Within HSE12, a slab cut parallel to the (100) plane of Ni2AgSn (thickness ≈ 9 Å, indexed as {0001} in the underlying hexagonal cell) is found to have a theoretical Eg of 0.00 eV.

hexagonal YSc2Al6 (P6/mmm, hexagonal) was studied in DFT (LDA), where its theoretical Eg equals 0.00 eV.